Task: estimate the PBEsol result for B4 MgS.
Answer: GH 17.79 GPa, E_VRH 48.39 GPa, second-order elastic constant C11 84.41 GPa, second-order elastic constant C12 49.73 GPa and second-order elastic constant C13 43.62 GPa

Q: What does PBEsol give for antifluorite Na2S?
A: The GH is 18.30 GPa, the E_VRH is 45.49 GPa, the second-order elastic constant C11 is 55.42 GPa, the second-order elastic constant C12 is 16.58 GPa and the second-order elastic constant C44 is 17.58 GPa.
In the lab, Na2S (Fm-3m) shows a C11 of 81.4 GPa (antifluorite), a C12 of 33.4 GPa (antifluorite) and a C44 of 21.3 GPa (antifluorite).

Q: What does PBEsol give for beta-Li3Sb (-0.75% uniaxial strain along [111])?
A: The GH is 28.26 GPa, the E_VRH is 66.67 GPa, the E(ε) − E(0) is 0.275 meV atom⁻¹, the uniaxial stress (tension positive) is -0.768 GPa and the ν_VRH is 0.180.

Q: What does PBEsol give for Be5Pt in F-43m, #216?
A: The GH is 169.4 GPa, the E_VRH is 384.1 GPa, the second-order elastic constant C11 is 411.9 GPa, the second-order elastic constant C12 is 56.27 GPa and the second-order elastic constant C44 is 164.0 GPa.